First-principles data

## SnPt2O6 (tin platinum oxide) (C2/m, monoclinic), sheet, 1 layer
HISS+SOC results
electron affinity: 4.5 eV

## Cu3NbS2Te2 (Cmm2), Cl substituting for Te, 1 in 8
MACE-MPA-0 (machine-learned potential) results
substitution energy: -0.6 eV